Relaxed structures from a DFT study of Nb at the (21-31) twin boundary in hcp Ru

They can include metastable forms and reference structures, such as a clean host or a free molecule. Learned potentials proposed many of the starting structures, and made any amorphous part.

A periodic cell (NbRu167), relaxed in r2SCAN with the first 24 atoms held:
168
Lattice="8.6692 6.1701 0 -6.474 6.1701 0 0 0 24.8674" pbc="T T T"
Ru -2.416 6.273 0.571
Ru 2.632 6.273 0.571
Ru 7.68 6.273 0.571
Ru -1.919 2.56 0.914
Ru 3.129 2.56 0.914
Ru 1.702 8.73 0.914
Ru -0.534 4.715 1.592
Ru 4.514 4.715 1.592
Ru 3.087 10.885 1.592
Ru 0.551 2.303 1.689
Ru -0.875 8.473 1.689
Ru 4.173 8.473 1.689
Ru -2.361 2.955 23.524
Ru 2.687 2.955 23.524
Ru -3.431 5.287 23.465
Ru 1.617 5.287 23.465
Ru 6.665 5.287 23.465
Ru 1.261 9.125 23.524
Ru 0.234 3.251 24.295
Ru -1.192 9.421 24.295
Ru 3.856 9.421 24.295
Ru -5.105 6.892 24.648
Ru -0.057 6.892 24.648
Ru 4.99 6.892 24.648
Ru -3.021 4.408 2.397
Ru 2.027 4.408 2.4
Ru 0.6 10.578 2.398
Ru -4.122 6.788 2.509
Ru 0.927 6.789 2.509
Ru 5.974 6.788 2.509
Ru -0.168 0.357 3.256
Ru -1.594 6.526 3.257
Ru 3.453 6.527 3.257
Ru -1.253 2.75 3.475
Ru 3.795 2.75 3.476
Ru 2.368 8.919 3.474
Ru 1.266 2.456 4.157
Ru -4.874 4.858 4.249
Ru -0.162 8.627 4.159
Ru 4.886 8.625 4.159
Ru 0.175 4.86 4.255
Ru 5.221 4.86 4.254
Ru -2.352 4.571 4.987
Ru 2.696 4.57 4.99
Ru 1.268 10.739 4.987
Ru -3.419 6.964 5.128
Ru 1.629 6.965 5.133
Ru 6.674 6.962 5.13
Ru 0.525 0.5 5.844
Ru -0.898 6.674 5.851
Ru 4.148 6.674 5.852
Ru -0.552 2.922 6.014
Ru -1.976 9.094 6.019
Ru 3.069 9.092 6.016
Ru 1.979 2.609 6.727
Ru 0.551 8.781 6.733
Ru 5.599 8.776 6.732
Ru -4.153 5.024 6.872
Ru 0.897 5.025 6.875
Ru 5.938 5.03 6.877
Ru -1.626 4.745 7.622
Ru 3.415 4.745 7.636
Ru 1.985 10.91 7.622
Ru -2.685 7.138 7.742
Ru 2.359 7.14 7.756
Ru 7.406 7.137 7.75
Ru -5.228 6.838 8.449
Ru -0.153 6.838 8.462
Ru 4.874 6.843 8.475
Ru 0.16 3.088 8.578
Ru -1.27 9.257 8.604
Ru 3.785 9.255 8.581
Ru -2.336 2.795 9.274
Ru 2.701 2.797 9.259
Ru 1.285 8.965 9.275
Ru -3.466 5.163 9.501
Ru 1.582 5.164 9.544
Ru 6.615 5.174 9.526
Ru 2.66 11.052 10.234
Ru -0.587 1.111 10.345
Ru -0.961 4.89 10.266
Ru 4.079 4.885 10.274
Ru -1.987 7.269 10.308
Ru 3.05 7.281 10.355
Ru -4.56 6.967 10.962
Ru 5.588 7.045 11.034
Ru 0.531 7.063 11.025
Ru 0.876 3.201 11.077
Ru -0.517 9.398 11.093
Ru 4.522 9.387 11.075
Ru -1.721 2.919 11.88
Ru 1.951 9.082 11.873
Nb 3.313 2.781 11.959
Ru -2.807 5.496 12.228
Ru 2.233 5.489 12.225
Ru 7.31 5.465 12.213
Ru 4.62 6.04 13.018
Ru -5.463 6.082 13.028
Ru -0.431 6.088 13.028
Ru 0.541 3.641 13.342
Ru 4.15 9.796 13.348
Ru -0.843 9.774 13.362
Ru -0.862 1.479 14.034
Ru 2.769 7.644 14.041
Ru -1.937 3.899 14.129
Ru -2.262 7.623 14.134
Ru 1.694 10.067 14.132
Ru 3.124 3.924 14.15
Ru 1.629 1.779 14.834
Ru 5.246 7.945 14.833
Ru 0.22 7.938 14.861
Ru -3.753 5.569 14.957
Ru 1.292 5.57 14.959
Ru 6.347 5.571 14.958
Ru -1.225 5.808 15.734
Ru 3.824 5.841 15.723
Ru 2.389 12.003 15.712
Ru -0.149 3.428 15.914
Ru -1.569 9.598 15.926
Ru 3.471 9.599 15.922
Ru -2.673 3.724 16.597
Ru 2.376 3.728 16.604
Ru 0.951 9.898 16.602
Ru -3.016 7.487 16.72
Ru 2.039 7.492 16.71
Ru 7.086 7.49 16.699
Ru 0.937 1.611 17.439
Ru -0.486 7.779 17.445
Ru 4.562 7.778 17.437
Ru -4.47 5.383 17.587
Ru 0.581 5.382 17.593
Ru 5.629 5.385 17.591
Ru -1.947 5.668 18.307
Ru 3.103 5.673 18.305
Ru 1.676 11.844 18.3
Ru -0.871 3.249 18.465
Ru 4.177 3.252 18.468
Ru 2.752 9.421 18.466
Ru -3.404 3.563 19.177
Ru 1.643 3.562 19.177
Ru 0.217 9.733 19.178
Ru -3.748 7.313 19.328
Ru 1.3 7.314 19.327
Ru 6.348 7.315 19.324
Ru 0.197 1.427 20.074
Ru -1.23 7.596 20.075
Ru 3.819 7.596 20.074
Ru -5.224 5.204 20.203
Ru -0.175 5.203 20.203
Ru 4.873 5.204 20.205
Ru -2.693 5.497 20.922
Ru 2.356 5.498 20.92
Ru 7.403 5.498 20.919
Ru -1.606 3.08 21.039
Ru 3.441 3.079 21.041
Ru 2.015 9.25 21.04
Ru 0.889 3.375 21.723
Ru -0.537 9.546 21.723
Ru 4.511 9.546 21.721
Ru -4.451 7.165 21.975
Ru 0.597 7.164 21.974
Ru 5.646 7.165 21.973
Ru -0.495 1.279 22.702
Ru -1.92 7.448 22.704
Ru 3.127 7.449 22.702
Ru -0.885 5.062 22.803
Ru 4.164 5.062 22.802
Ru 2.737 11.233 22.802

A periodic cell (NbRu167), relaxed in r2SCAN with the first 24 atoms held:
168
Lattice="8.6692 6.1701 0 -6.474 6.1701 0 0 0 24.8674" pbc="T T T"
Ru -2.416 6.273 0.571
Ru 2.632 6.273 0.571
Ru 7.68 6.273 0.571
Ru -1.919 2.56 0.914
Ru 3.129 2.56 0.914
Ru 1.702 8.73 0.914
Ru -0.534 4.715 1.592
Ru 4.514 4.715 1.592
Ru 3.087 10.885 1.592
Ru 0.551 2.303 1.689
Ru -0.875 8.473 1.689
Ru 4.173 8.473 1.689
Ru -2.361 2.955 23.524
Ru 2.687 2.955 23.524
Ru -3.431 5.287 23.465
Ru 1.617 5.287 23.465
Ru 6.665 5.287 23.465
Ru 1.261 9.125 23.524
Ru 0.234 3.251 24.295
Ru -1.192 9.421 24.295
Ru 3.856 9.421 24.295
Ru -5.105 6.892 24.648
Ru -0.057 6.892 24.648
Ru 4.99 6.892 24.648
Ru -3.018 4.411 2.399
Ru 2.032 4.412 2.399
Ru 0.603 10.58 2.401
Ru -4.116 6.79 2.507
Ru 0.933 6.791 2.511
Ru 5.98 6.79 2.511
Ru -0.161 0.359 3.257
Ru -1.586 6.528 3.258
Ru 3.461 6.53 3.257
Ru -1.248 2.753 3.473
Ru 3.803 2.754 3.478
Ru 2.376 8.924 3.477
Ru 1.273 2.458 4.149
Ru -0.151 8.631 4.16
Ru 4.896 8.627 4.163
Ru -4.863 4.864 4.258
Ru 0.187 4.861 4.253
Ru 5.232 4.865 4.257
Ru -2.338 4.574 4.991
Ru 2.708 4.573 4.996
Ru 1.281 10.743 4.989
Ru -3.403 6.969 5.133
Ru 1.642 6.972 5.139
Ru 6.695 6.974 5.136
Ru 0.544 0.509 5.862
Ru -0.874 6.677 5.851
Ru 4.17 6.689 5.853
Ru -0.534 2.929 6.021
Ru -1.959 9.097 6.029
Ru 3.09 9.102 6.016
Ru 1.992 2.623 6.715
Ru 0.58 8.789 6.725
Ru 5.618 8.787 6.735
Ru -4.134 5.033 6.881
Ru 0.914 5.035 6.889
Ru 5.962 5.037 6.875
Ru -1.608 4.75 7.634
Ru 3.439 4.779 7.606
Ru 2.008 10.913 7.628
Ru -2.652 7.12 7.747
Ru 7.424 7.142 7.764
Ru 2.378 7.151 7.764
Ru -5.218 6.821 8.48
Ru 4.894 6.846 8.485
Ru -0.163 6.86 8.481
Ru 0.158 3.1 8.592
Ru -1.207 9.278 8.587
Ru 3.808 9.268 8.597
Ru -2.323 2.807 9.289
Nb 2.766 2.804 9.261
Ru 1.319 8.969 9.297
Ru -3.446 5.191 9.539
Ru 1.592 5.209 9.537
Ru 6.651 5.181 9.535
Ru -0.909 4.865 10.251
Ru 4.136 4.931 10.31
Ru 2.69 11.066 10.264
Ru -0.535 1.118 10.364
Ru -1.943 7.257 10.395
Ru 3.082 7.294 10.37
Ru -4.487 7.037 11.049
Ru 0.591 7.058 11.048
Ru 5.624 7.063 11.029
Ru 0.935 3.198 11.117
Ru -0.503 9.389 11.095
Ru 4.552 9.403 11.092
Ru -1.676 2.918 11.87
Ru 3.38 2.911 11.887
Ru 1.959 9.1 11.87
Ru -2.791 5.437 12.223
Ru 2.257 5.444 12.219
Ru 7.294 5.46 12.219
Ru -5.491 6.055 13.031
Ru -0.439 6.079 13.009
Ru 4.616 6.07 13.017
Ru 0.485 3.634 13.366
Ru -0.919 9.784 13.356
Ru 4.125 9.775 13.359
Ru -0.89 1.464 14.034
Ru -2.31 7.628 14.048
Ru 2.732 7.629 14.033
Ru -1.976 3.871 14.134
Ru 3.076 3.88 14.133
Ru 1.653 10.047 14.128
Ru 1.597 1.763 14.84
Ru 0.172 7.936 14.847
Ru 5.215 7.933 14.848
Ru -3.781 5.552 14.957
Ru 1.266 5.56 14.959
Ru 6.316 5.556 14.955
Ru -1.263 5.817 15.706
Ru 3.784 5.816 15.706
Ru 2.359 11.989 15.701
Ru -0.177 3.419 15.917
Ru -1.603 9.59 15.918
Ru 3.443 9.591 15.921
Ru -2.698 3.715 16.604
Ru 2.348 3.717 16.601
Ru 0.923 9.886 16.601
Ru -3.035 7.481 16.701
Ru 2.013 7.482 16.701
Ru 7.061 7.48 16.702
Ru 0.917 1.601 17.434
Ru -0.511 7.772 17.436
Ru 4.537 7.771 17.437
Ru -4.494 5.375 17.581
Ru 0.554 5.374 17.581
Ru 5.603 5.375 17.581
Ru -1.969 5.664 18.298
Ru 3.079 5.664 18.299
Ru 1.653 11.835 18.3
Ru -0.89 3.244 18.465
Ru 4.157 3.244 18.463
Ru 2.731 9.416 18.464
Ru -3.422 3.555 19.174
Ru 1.625 3.555 19.174
Ru 0.199 9.726 19.174
Ru -3.765 7.308 19.323
Ru 1.283 7.308 19.322
Ru 6.331 7.308 19.322
Ru 0.183 1.421 20.073
Ru -1.244 7.592 20.072
Ru 3.804 7.592 20.072
Ru -5.237 5.199 20.2
Ru -0.189 5.2 20.2
Ru 4.858 5.199 20.2
Ru -2.704 5.493 20.917
Ru 2.343 5.494 20.917
Ru 7.391 5.494 20.917
Ru -1.617 3.076 21.037
Ru 3.431 3.076 21.036
Ru 2.004 9.246 21.037
Ru 0.881 3.373 21.721
Ru -0.545 9.542 21.721
Ru 4.502 9.543 21.721
Ru -4.457 7.162 21.972
Ru 0.59 7.162 21.972
Ru 5.638 7.162 21.972
Ru -0.5 1.277 22.7
Ru -1.926 7.447 22.701
Ru 3.122 7.447 22.701
Ru -0.888 5.061 22.8
Ru 4.16 5.061 22.8
Ru 2.733 11.231 22.799

A slab (NbRu167, net moment 7.3 μB), relaxed in r2SCAN with the first 24 atoms held:
168
Lattice="8.6692 6.1701 0 -6.474 6.1701 0 0 0 36.56" pbc="T T F"
Ru -3.426 5.297 16.71
Ru 1.621 5.297 16.71
Ru 6.669 5.297 16.71
Ru -2.357 2.965 16.772
Ru 2.691 2.965 16.772
Ru 1.265 9.135 16.772
Ru 0.242 3.263 17.549
Ru -1.184 9.433 17.549
Ru 3.864 9.433 17.549
Ru -5.107 6.9 17.895
Ru -0.059 6.9 17.895
Ru 4.989 6.9 17.895
Ru -2.416 6.271 18.692
Ru 2.632 6.271 18.692
Ru 7.679 6.271 18.692
Ru -1.924 2.556 19.03
Ru 3.123 2.556 19.03
Ru 1.697 8.726 19.03
Ru -0.541 4.71 19.712
Ru 4.506 4.71 19.712
Ru 3.08 10.88 19.712
Ru 0.541 2.297 19.809
Ru -0.885 8.467 19.809
Ru 4.162 8.467 19.809
Nb -0.666 5.966 6.446
Ru -5.603 5.982 6.491
Ru 4.495 5.996 6.493
Ru 0.594 3.563 6.629
Ru 4.203 9.737 6.617
Ru -0.895 9.752 6.614
Ru -1.944 3.901 7.242
Ru 3.091 3.975 7.24
Ru 1.697 10.114 7.256
Ru -0.887 1.51 7.421
Ru -2.317 7.713 7.416
Ru 2.733 7.701 7.416
Ru 1.645 1.748 8.12
Ru 5.264 7.904 8.12
Ru 0.233 7.959 8.085
Ru -3.774 5.569 8.182
Ru 1.243 5.578 8.196
Ru 6.311 5.558 8.204
Ru 3.797 5.828 8.942
Ru 2.364 11.984 8.941
Ru -1.266 5.808 8.959
Ru -0.171 3.421 9.072
Ru -1.6 9.595 9.08
Ru 3.457 9.58 9.081
Ru -2.703 3.726 9.813
Ru 2.351 3.712 9.817
Ru 0.924 9.9 9.822
Ru -3.046 7.488 9.984
Ru 2.007 7.49 9.973
Ru 7.053 7.486 9.977
Ru 0.905 1.621 10.7
Ru -0.517 7.784 10.688
Ru 4.527 7.784 10.706
Ru -4.492 5.387 10.826
Ru 0.555 5.384 10.826
Ru 5.604 5.385 10.831
Ru -1.971 5.671 11.57
Ru 3.083 5.669 11.557
Ru 1.654 11.837 11.555
Ru -0.891 3.261 11.707
Ru 4.16 3.259 11.705
Ru 2.735 9.43 11.709
Ru -3.421 3.567 12.402
Ru 1.628 3.57 12.402
Ru 0.203 9.74 12.404
Ru -3.766 7.319 12.572
Ru 1.282 7.316 12.566
Ru 6.332 7.316 12.572
Ru 0.184 1.431 13.315
Ru -1.24 7.601 13.315
Ru 3.804 7.598 13.316
Ru -5.233 5.207 13.441
Ru -0.183 5.207 13.447
Ru 4.863 5.205 13.446
Ru -2.699 5.507 14.162
Ru 2.347 5.505 14.167
Ru 7.395 5.504 14.167
Ru -1.616 3.085 14.281
Ru 3.431 3.085 14.281
Ru 2.005 9.255 14.282
Ru 0.881 3.382 14.972
Ru -0.544 9.553 14.972
Ru 4.504 9.552 14.97
Ru -4.456 7.173 15.222
Ru 0.592 7.174 15.223
Ru 5.64 7.173 15.223
Ru -0.497 1.284 15.955
Ru -0.885 5.068 16.046
Ru -1.922 7.455 15.953
Ru 3.126 7.456 15.956
Ru 2.738 11.239 16.048
Ru 4.163 5.07 16.05
Ru -3.024 4.407 20.519
Ru 2.023 4.407 20.519
Ru 0.597 10.577 20.518
Ru -4.125 6.786 20.627
Ru 0.923 6.786 20.627
Ru 5.97 6.786 20.627
Ru -0.169 0.356 21.377
Ru -1.596 6.526 21.377
Ru 3.452 6.526 21.377
Ru -1.253 2.749 21.593
Ru 3.794 2.749 21.593
Ru 2.368 8.919 21.593
Ru 1.266 2.454 22.278
Ru -0.16 8.624 22.278
Ru 4.887 8.624 22.278
Ru -4.869 4.863 22.37
Ru 0.179 4.862 22.37
Ru 5.226 4.862 22.37
Ru -2.346 4.566 23.111
Ru 2.702 4.566 23.111
Ru 1.276 10.736 23.111
Ru -3.411 6.968 23.261
Ru 1.637 6.968 23.261
Ru 6.685 6.968 23.261
Ru 0.539 0.504 23.982
Ru -0.888 6.674 23.982
Ru 4.16 6.674 23.982
Ru -0.539 2.925 24.153
Ru -1.965 9.095 24.152
Ru 3.083 9.096 24.152
Ru 1.99 2.623 24.859
Ru 0.563 8.793 24.859
Ru 5.611 8.793 24.86
Ru -4.138 5.031 24.991
Ru 0.91 5.031 24.991
Ru 5.958 5.031 24.991
Ru -1.613 4.742 25.731
Ru 3.435 4.742 25.731
Ru 2.008 10.912 25.731
Ru -2.683 7.146 25.862
Ru 2.365 7.146 25.862
Ru 7.413 7.146 25.862
Ru -5.206 6.845 26.582
Ru -0.158 6.845 26.582
Ru 4.889 6.845 26.582
Ru 0.179 3.086 26.747
Ru -1.247 9.256 26.747
Ru 3.801 9.256 26.747
Ru -2.333 2.772 27.479
Ru 2.715 2.772 27.479
Ru 1.288 8.942 27.479
Ru -3.43 5.179 27.615
Ru 1.618 5.179 27.615
Ru 6.666 5.179 27.615
Ru -0.52 1.114 28.449
Ru -0.904 4.925 28.359
Ru 4.144 4.925 28.359
Ru -1.947 7.284 28.449
Ru 3.101 7.284 28.45
Ru 2.718 11.095 28.359
Ru -4.483 7.059 29.141
Ru 0.565 7.059 29.141
Ru 5.612 7.059 29.141
Ru 0.95 3.299 29.302
Ru -0.476 9.469 29.302
Ru 4.572 9.469 29.302
Ru -1.595 2.935 29.937
Ru 3.453 2.935 29.937
Ru 2.026 9.105 29.937
Ru -2.725 5.342 30.063
Ru 2.322 5.342 30.063
Ru 7.37 5.342 30.063

A slab (NbRu167, net moment 7.5 μB), relaxed in r2SCAN with the first 24 atoms held:
168
Lattice="8.6692 6.1701 0 -6.474 6.1701 0 0 0 36.56" pbc="T T F"
Ru -3.426 5.297 16.71
Ru 1.621 5.297 16.71
Ru 6.669 5.297 16.71
Ru -2.357 2.965 16.772
Ru 2.691 2.965 16.772
Ru 1.265 9.135 16.772
Ru 0.242 3.263 17.549
Ru -1.184 9.433 17.549
Ru 3.864 9.433 17.549
Ru -5.107 6.9 17.895
Ru -0.059 6.9 17.895
Ru 4.989 6.9 17.895
Ru -2.416 6.271 18.692
Ru 2.632 6.271 18.692
Ru 7.679 6.271 18.692
Ru -1.924 2.556 19.03
Ru 3.123 2.556 19.03
Ru 1.697 8.726 19.03
Ru -0.541 4.71 19.712
Ru 4.506 4.71 19.712
Ru 3.08 10.88 19.712
Ru 0.541 2.297 19.809
Ru -0.885 8.467 19.809
Ru 4.162 8.467 19.809
Ru -5.607 5.982 6.497
Ru -0.56 5.982 6.497
Ru 4.488 5.982 6.497
Ru 0.575 3.576 6.624
Ru -0.851 9.746 6.624
Ru 4.197 9.746 6.624
Ru -1.929 3.941 7.256
Ru 3.119 3.941 7.256
Ru 1.692 10.111 7.256
Ru -0.891 1.531 7.421
Ru -2.317 7.701 7.421
Ru 2.73 7.701 7.421
Ru 1.646 1.753 8.11
Ru 0.22 7.923 8.11
Ru 5.268 7.923 8.11
Ru -3.785 5.565 8.199
Ru 1.263 5.565 8.199
Ru 6.31 5.565 8.199
Ru -1.262 5.819 8.944
Ru 3.785 5.819 8.944
Ru 2.359 11.989 8.944
Ru -0.165 3.411 9.081
Ru -1.591 9.581 9.081
Ru 3.457 9.581 9.081
Ru -2.7 3.725 9.815
Ru 2.347 3.725 9.815
Ru 0.921 9.895 9.815
Ru -3.04 7.487 9.979
Ru 2.008 7.487 9.979
Ru 7.055 7.486 9.979
Ru 0.909 1.616 10.703
Ru -0.517 7.786 10.702
Ru 4.53 7.786 10.702
Ru -4.491 5.386 10.828
Ru 0.556 5.386 10.828
Ru 5.604 5.386 10.828
Ru -1.967 5.671 11.559
Ru 3.081 5.671 11.559
Ru 1.655 11.841 11.559
Ru -0.89 3.261 11.707
Ru 4.158 3.261 11.707
Ru 2.732 9.431 11.707
Ru -3.419 3.568 12.402
Ru 1.629 3.568 12.402
Ru 0.202 9.738 12.402
Ru -3.765 7.316 12.572
Ru 1.283 7.316 12.572
Ru 6.331 7.316 12.572
Ru 0.184 1.429 13.315
Ru -1.242 7.599 13.315
Ru 3.806 7.599 13.315
Ru -5.232 5.205 13.444
Ru -0.184 5.205 13.444
Ru 4.863 5.205 13.444
Ru -2.7 5.505 14.168
Ru 2.348 5.504 14.168
Ru 7.395 5.505 14.168
Ru -1.617 3.084 14.281
Ru 3.431 3.084 14.281
Ru 2.004 9.254 14.281
Ru 0.882 3.383 14.972
Ru -0.545 9.553 14.972
Ru 4.503 9.553 14.972
Ru -4.456 7.173 15.224
Ru 0.591 7.173 15.224
Ru 5.639 7.173 15.223
Ru -0.496 1.285 15.956
Ru -0.884 5.069 16.049
Ru 4.163 5.07 16.049
Ru -1.922 7.455 15.956
Ru 3.125 7.455 15.956
Ru 2.737 11.24 16.049
Ru -3.024 4.407 20.518
Ru 2.023 4.406 20.519
Ru 0.597 10.577 20.518
Ru -4.124 6.787 20.629
Ru 0.923 6.785 20.627
Ru 5.971 6.786 20.628
Ru -0.168 0.356 21.379
Ru -1.595 6.525 21.379
Ru 3.452 6.526 21.376
Ru -1.252 2.75 21.594
Ru 3.795 2.748 21.594
Ru 2.368 8.918 21.593
Ru 1.267 2.454 22.285
Ru -0.16 8.624 22.278
Ru 4.889 8.624 22.278
Ru -4.87 4.861 22.369
Ru 0.178 4.863 22.372
Ru 5.224 4.862 22.369
Ru -2.345 4.567 23.111
Ru 2.702 4.568 23.11
Ru 1.274 10.734 23.111
Ru -3.409 6.967 23.262
Ru 1.636 6.969 23.261
Ru 6.685 6.966 23.26
Ru 0.539 0.504 23.981
Ru -0.887 6.673 23.986
Ru 4.16 6.674 23.978
Ru -0.54 2.926 24.155
Ru -1.965 9.094 24.151
Ru 3.082 9.094 24.15
Ru 1.988 2.62 24.854
Ru 0.563 8.794 24.86
Ru 5.61 8.791 24.864
Ru -4.135 5.032 24.995
Ru 0.91 5.028 24.991
Ru 5.954 5.031 24.99
Ru -1.61 4.744 25.735
Ru 3.433 4.739 25.736
Ru 2.006 10.909 25.724
Ru -2.687 7.146 25.867
Ru 2.364 7.146 25.863
Ru 7.416 7.146 25.862
Ru -5.208 6.846 26.588
Ru -0.157 6.845 26.583
Ru 4.889 6.855 26.571
Ru 0.178 3.08 26.744
Ru 3.8 9.255 26.741
Ru -1.243 9.256 26.755
Ru -2.336 2.77 27.484
Ru 2.715 2.789 27.474
Ru 1.303 8.942 27.469
Ru -3.434 5.179 27.615
Ru 1.626 5.172 27.622
Ru 6.656 5.184 27.607
Ru 2.711 11.083 28.347
Ru -0.901 4.926 28.362
Ru 4.134 4.923 28.354
Ru 3.1 7.282 28.448
Ru -0.525 1.109 28.451
Ru -1.963 7.307 28.474
Ru 0.543 7.07 29.143
Ru 5.611 7.056 29.146
Ru -4.51 7.003 29.158
Ru 0.961 3.307 29.307
Ru -0.445 9.468 29.297
Ru 4.572 9.469 29.304
Ru -1.602 2.938 29.945
Ru 2.052 9.095 29.949
Nb 3.49 2.975 30.019
Ru -2.726 5.337 30.067
Ru 2.28 5.337 30.083
Ru 7.368 5.346 30.06

A slab (NbRu168, net moment 7 μB), relaxed in r2SCAN with the first 24 atoms held:
169
Lattice="8.6692 6.1701 0 -6.474 6.1701 0 0 0 36.56" pbc="T T F"
Ru -3.426 5.297 16.71
Ru 1.621 5.297 16.71
Ru 6.669 5.297 16.71
Ru -2.357 2.965 16.772
Ru 2.691 2.965 16.772
Ru 1.265 9.135 16.772
Ru 0.242 3.263 17.549
Ru -1.184 9.433 17.549
Ru 3.864 9.433 17.549
Ru -5.107 6.9 17.895
Ru -0.059 6.9 17.895
Ru 4.989 6.9 17.895
Ru -2.416 6.271 18.692
Ru 2.632 6.271 18.692
Ru 7.679 6.271 18.692
Ru -1.924 2.556 19.03
Ru 3.123 2.556 19.03
Ru 1.697 8.726 19.03
Ru -0.541 4.71 19.712
Ru 4.506 4.71 19.712
Ru 3.08 10.88 19.712
Ru 0.541 2.297 19.809
Ru -0.885 8.467 19.809
Ru 4.162 8.467 19.809
Nb -3.113 5.887 5.792
Ru -5.601 5.991 6.458
Ru -0.53 5.992 6.454
Ru 4.49 5.988 6.487
Ru 0.546 3.59 6.605
Ru 4.157 9.714 6.573
Ru -0.849 9.752 6.625
Ru -1.99 3.942 7.211
Ru 3.13 3.924 7.26
Ru 1.692 10.08 7.254
Ru -0.889 1.541 7.413
Ru -2.331 7.69 7.356
Ru 2.719 7.676 7.422
Ru 1.633 1.756 8.085
Ru 0.217 7.912 8.114
Ru 5.264 7.942 8.091
Ru -3.795 5.544 8.249
Ru 1.292 5.55 8.219
Ru 6.31 5.571 8.194
Ru -1.256 5.826 8.907
Ru 3.783 5.819 8.944
Ru 2.351 11.983 8.96
Ru -0.146 3.407 9.081
Ru -1.574 9.608 9.121
Ru 3.458 9.587 9.082
Ru -2.696 3.725 9.821
Ru 2.353 3.723 9.815
Ru 0.931 9.896 9.815
Ru -3.037 7.491 9.981
Ru 2.008 7.479 9.984
Ru 7.059 7.493 9.972
Ru 0.916 1.612 10.693
Ru -0.519 7.788 10.7
Ru 4.535 7.79 10.69
Ru 0.553 5.386 10.824
Ru 5.604 5.383 10.817
Ru -4.5 5.383 10.863
Ru -1.966 5.669 11.555
Ru 3.08 5.671 11.559
Ru 1.647 11.843 11.552
Ru -0.886 3.261 11.702
Ru 4.159 3.259 11.709
Ru 2.736 9.431 11.705
Ru -3.415 3.563 12.408
Ru 1.633 3.57 12.403
Ru 0.205 9.735 12.403
Ru -3.761 7.319 12.57
Ru 1.281 7.314 12.57
Ru 6.33 7.316 12.57
Ru 0.183 1.433 13.312
Ru -1.242 7.599 13.317
Ru 3.805 7.599 13.315
Ru -5.234 5.206 13.443
Ru -0.185 5.206 13.443
Ru 4.866 5.208 13.445
Ru -2.699 5.504 14.167
Ru 2.347 5.504 14.167
Ru 7.396 5.504 14.167
Ru -1.615 3.085 14.282
Ru 3.432 3.085 14.286
Ru 2.005 9.255 14.282
Ru 0.882 3.382 14.97
Ru -0.543 9.553 14.97
Ru 4.504 9.552 14.971
Ru -4.456 7.173 15.223
Ru 0.592 7.174 15.224
Ru 5.64 7.172 15.221
Ru -0.496 1.285 15.953
Ru -0.884 5.069 16.048
Ru 4.164 5.07 16.048
Ru -1.922 7.455 15.955
Ru 3.126 7.456 15.953
Ru 2.737 11.24 16.05
Ru -3.024 4.407 20.518
Ru 2.024 4.407 20.519
Ru 0.597 10.577 20.519
Ru -4.125 6.786 20.627
Ru 0.923 6.786 20.627
Ru 5.97 6.786 20.627
Ru -0.169 0.355 21.377
Ru -1.596 6.526 21.377
Ru 3.452 6.526 21.377
Ru -1.253 2.749 21.593
Ru 3.795 2.749 21.593
Ru 2.368 8.919 21.593
Ru 1.266 2.454 22.278
Ru -0.16 8.624 22.278
Ru 4.888 8.624 22.278
Ru -4.869 4.862 22.37
Ru 0.179 4.862 22.37
Ru 5.226 4.863 22.37
Ru -2.346 4.566 23.111
Ru 2.702 4.566 23.112
Ru 1.276 10.736 23.111
Ru -3.411 6.968 23.261
Ru 1.637 6.968 23.261
Ru 6.685 6.968 23.261
Ru 0.539 0.504 23.982
Ru -0.888 6.674 23.982
Ru 4.16 6.674 23.982
Ru -0.538 2.926 24.152
Ru -1.965 9.096 24.152
Ru 3.083 9.096 24.152
Ru 1.99 2.623 24.86
Ru 0.563 8.793 24.86
Ru 5.611 8.793 24.859
Ru -4.138 5.031 24.991
Ru 0.91 5.031 24.992
Ru 5.958 5.031 24.991
Ru -1.613 4.743 25.731
Ru 3.435 4.742 25.731
Ru 2.008 10.913 25.731
Ru -2.683 7.146 25.862
Ru 2.365 7.146 25.862
Ru 7.413 7.146 25.862
Ru -5.206 6.845 26.582
Ru -0.158 6.845 26.582
Ru 4.89 6.845 26.582
Ru 0.179 3.086 26.747
Ru -1.247 9.256 26.747
Ru 3.801 9.256 26.747
Ru -2.333 2.772 27.479
Ru 2.715 2.772 27.479
Ru 1.289 8.942 27.479
Ru -3.43 5.179 27.616
Ru 1.618 5.179 27.615
Ru 6.666 5.179 27.616
Ru -0.52 1.114 28.45
Ru -0.904 4.925 28.359
Ru 4.144 4.925 28.359
Ru -1.946 7.284 28.449
Ru 3.101 7.284 28.45
Ru 2.718 11.095 28.359
Ru -4.483 7.059 29.141
Ru 0.565 7.059 29.141
Ru 5.612 7.059 29.141
Ru 0.95 3.299 29.302
Ru -0.476 9.469 29.302
Ru 4.572 9.469 29.302
Ru -1.595 2.935 29.937
Ru 3.453 2.935 29.937
Ru 2.026 9.105 29.937
Ru -2.725 5.342 30.063
Ru 2.322 5.342 30.063
Ru 7.37 5.342 30.063
